L12 TaRh3 in Pm-3m | HSEsol | total magnetic moment per atom: 0.00 Bohr magnetons per atom